When ordered Ta₀.₅Nb₀.₅W₆ (Cmmm, #65) is calculated with PBE, the formation energy per atom is -0.03 eV per atom.

When In2Ge2O7 (Fd-3m) is calculated with PBE+D3(BJ) (remark: doubtful: it includes the strain energy of another functional's geometry), the formation energy per atom is -1.69 eV per atom.

When ordered Ta₀.₅Nb₀.₅N (P3m1, #156) is calculated with LAK (remark: doubtful: it includes the strain energy of another functional's geometry), the formation energy per atom is -1.20 eV per atom.

When Li₄Mg₈GaAg₃ (Pm3̄m, #221) is calculated with PBE, the formation energy per atom is -0.22 eV per atom.

We ran r2SCAN+D3(BJ) on a nanosheet of HfPtSe₃Te (Pm, #6) (1L) and found that its formation energy per atom is -0.75 eV per atom.

When MoRu₂Al (Fm3̄m, #225) is calculated with PBE (remark: doubtful: it includes the strain energy of another functional's geometry), the formation energy per atom is -0.29 eV per atom.

We ran PBE+D3(BJ) on InAlO₃ (R3c, #161) (remark: doubtful: it includes the strain energy of another functional's geometry) and found that its formation energy per atom is -2.33 eV per atom.

When Pd2Ni3 (I4/mmm) is calculated with SevenNet-l3i5 (machine-learned potential) (remark: doubtful: it relaxed to a cell whose proportions differ from the given one's by over 8%), the formation energy per atom is 0.07 eV per atom.

When FeB-type TiSi (Pnma) is calculated with PBE, the formation energy per atom is -0.77 eV per atom. Experimentally, it has a formation enthalpy of -159 kJ/mol, or -0.824 eV/atom.

When Li₂ZnGeO₄ (C2/m, #12) is calculated with PBE+D3 (remark: doubtful: it includes the strain energy of another functional's geometry), the formation energy per atom is -1.85 eV per atom.

We ran PBE on rutile-type ZrO₂ (remark: doubtful: it includes the strain energy of another functional's geometry) and found that its formation energy per atom is -3.42 eV per atom. Experimentally, ZrO2 (monoclinic, P21/c) has a formation enthalpy of -1100 kJ/mol (298 K).

When K₄SnI₆ (Pbam, #55) is calculated with PBEsol, the formation energy per atom is -1.35 eV per atom.

When Sn₃Se₂Te (P3̄m1, #164) is calculated with PBE, the formation energy per atom is -0.38 eV per atom.

We ran PBE on trigonal LiNbO₃ (remark: doubtful: it includes the strain energy of another functional's geometry) and found that its formation energy per atom is -2.58 eV per atom. Experiment gives it a formation enthalpy of -1365.2 kJ/mol (hexagonal, 298 K).

When ZnSiN₂ (P3m1, #156) is calculated with optB88-vdW, the formation energy per atom is -0.63 eV per atom.

When In₂Ga₆As₆BiP (Imm2, #44) is calculated with PBE (remark: doubtful: it includes the strain energy of another functional's geometry), the formation energy per atom is -0.24 eV per atom.

When Mg2PbO4 (Fd-3m) is calculated with LDA, the formation energy per atom is -2.30 eV per atom.

We ran rSCAN on N-phase NaNbO₃ (remark: doubtful: it includes the strain energy of another functional's geometry) and found that its formation energy per atom is -2.80 eV per atom. As measured, NaNbO3 (Pbcm) has a formation enthalpy of -1315.9 kJ/mol (298 K).

We ran MACE-MPA-0+D3(BJ) (machine-learned potential) on a nanosheet of FeOCl-type ZrNBr (1L) and found that its formation energy per atom is -1.76 eV per atom.

We ran r2SCAN+rVV10 on PbSnO2 (Pmma) and found that its formation energy per atom is -1.39 eV per atom.

When α-SnO (P4/nmm, #129) is calculated with PBE+D3(BJ), the formation energy per atom is -1.31 eV per atom. In experiments on it, the formation enthalpy is -67.7 kcal/mol, or -1.47 eV/atom (291 K).

When Li2Mg (Cmcm) is calculated with r2SCAN+D3(BJ), the formation energy per atom is -0.03 eV per atom.

We ran LDA on TaNb₃S₄Se₄ (P3m1, #156) (remark: doubtful: it includes the strain energy of another functional's geometry) and found that its formation energy per atom is -1.10 eV per atom.

When ScAlO₃ (R3c, #161) is calculated with PBE, the formation energy per atom is -3.20 eV per atom.

We ran PBEsol on NaLiTa2O6 (Cmmm) (remark: doubtful: it includes the strain energy of another functional's geometry) and found that its formation energy per atom is -2.65 eV per atom.

We ran r2SCAN on Sn₂FeTaO₆ (Fm3̄m, #225) (remark: not the ground state; doubtful: it includes the strain energy of another functional's geometry) and found that its formation energy per atom is -1.86 eV per atom.

We ran PET-MAD-S 1.6 (machine-learned potential) on ordered Ta₀.₅Nb₀.₅P (Imm2, #44) and found that its formation energy per atom is -1.06 eV per atom.

We ran PBE on corundum-type Ti2O3 (R-3c) and found that its formation energy per atom is -2.89 eV per atom. In the lab, it shows a formation enthalpy of -1520 kJ/mol (α, 298 K).

We ran vdW-DF-cx on BiSb₅Te₉ (Cm, #8) (remark: doubtful: it includes the strain energy of another functional's geometry) and found that its formation energy per atom is -0.14 eV per atom.

We ran PET-OMat-S+D3(BJ) (machine-learned potential) on a nanosheet of ordered As₂Se₂.₅S₀.₅ and found that its formation energy per atom is 0.02 eV per atom.

We ran LDA on SnGeSeTe (Pm, #6) and found that its formation energy per atom is -0.18 eV per atom.

When L11 NiCu (R3̄m, #166) is calculated with optB88-vdW (remark: doubtful: it includes the strain energy of another functional's geometry), the formation energy per atom is 0.03 eV per atom.